A Si-site vacancy paired with a H interstitial defect in zinc blende Si0.5Ge0.5 (an ordered alloy, charge -1, spin 1, about C3v symmetry, nucleus: Si with 4 Ge at 2.40 to 2.41 Å, 6.19 Å from the atom with the most spin, mean of 6 alike) was studied in HSE06 (remark: the isotropic part lacks core polarization), where its eigenvalue of A(²⁹Si) closest to zero equals -3.74 MHz, its median-magnitude eigenvalue of A(²⁹Si) equals -3.89 MHz and its ²⁹Si HF tensor principal value A_ii (largest in magnitude) equals -7.15 MHz.
Substitutional C paired with a Cr interstitial defect in silicon (Si) (charge 0, spin 2, about Cs symmetry, nucleus: Si with 1 C at 1.94 Å, 3 Si at 2.33 to 2.48 Å and 1 Cr at 2.56 Å, 2.56 Å from the atom with the most spin, mean of 2 alike) was studied in HSE06 (remark: the isotropic part lacks core polarization), where its eigenvalue of A(²⁹Si) closest to zero equals 3.57 MHz, its median-magnitude eigenvalue of A(²⁹Si) equals 5.57 MHz and its ²⁹Si HF tensor principal value A_ii (largest in magnitude) equals 6.37 MHz.
Si on the C site paired with a C-site vacancy in 4H-silicon carbide (4H polytype, charge -1, spin 1/2, on the quasi-cubic site of C and the quasi-cubic site of C, about C1 symmetry, nucleus: Si with 4 C at 1.87 to 1.89 Å, 3.17 Å from the atom with the most spin) was studied in HSE06 (remark: the isotropic part lacks core polarization), where its eigenvalue of A(²⁹Si) closest to zero equals -16.6 MHz, its median-magnitude eigenvalue of A(²⁹Si) equals -17.3 MHz and its ²⁹Si HF tensor principal value A_ii (largest in magnitude) equals -18.3 MHz.
Within HSE06, an Au interstitial defect in β-silicon nitride (charge -2, spin 1/2, about Cs symmetry, nucleus: Si with 4 N at 1.74 to 1.79 Å, 2.92 Å from the atom with the most spin) (remark: this charge is never the stable one; the isotropic part lacks core polarization) is found to have an eigenvalue of A(²⁹Si) closest to zero of -9.57 MHz, a median-magnitude eigenvalue of A(²⁹Si) of -9.60 MHz and a ²⁹Si HF tensor principal value A_ii (largest in magnitude) of -11.7 MHz.
An O-site vacancy paired with a H interstitial defect in sinoite (disilicon dinitride oxide) (charge -2, spin 1/2, about C1 symmetry, nucleus: Si with 3 N at 1.79 to 1.83 Å and 1 Si at 2.29 Å, 2.29 Å from the atom with the most spin) was studied in HSE06 (remark: the isotropic part lacks core polarization), where its eigenvalue of A(²⁹Si) closest to zero equals -96.2 MHz, its median-magnitude eigenvalue of A(²⁹Si) equals -105 MHz and its ²⁹Si HF tensor principal value A_ii (largest in magnitude) equals -159 MHz.
A Sn-for-Si substitution paired with a F interstitial defect in α-quartz silica (charge 0, spin 1/2, about C1 symmetry, nucleus: Si with 4 O at 1.59 to 1.68 Å, 1.68 Å from the atom with the most spin) was studied in HSE06 (remark: HSE06, which gave the structure, may spread the hole too far; the isotropic part lacks core polarization), where its eigenvalue of A(²⁹Si) closest to zero equals 22.7 MHz, its median-magnitude eigenvalue of A(²⁹Si) equals 24.0 MHz and its ²⁹Si HF tensor principal value A_ii (largest in magnitude) equals 25.1 MHz.
A Li-for-Zn substitution paired with a Si-for-Ga substitution in IGZO (InGaZnO4) (space group P2/m) (Ga and Zn ordered in rows, charge +1, spin 1/2, about C1 symmetry, nucleus: Si with 4 O at 1.64 to 1.68 Å, part of the defect, 5.08 Å from the atom with the most spin) was studied in HSE06 (remark: the isotropic part lacks core polarization), where its eigenvalue of A(²⁹Si) closest to zero equals 0.11 MHz, its median-magnitude eigenvalue of A(²⁹Si) equals -0.16 MHz and its ²⁹Si HF tensor principal value A_ii (largest in magnitude) equals 0.16 MHz.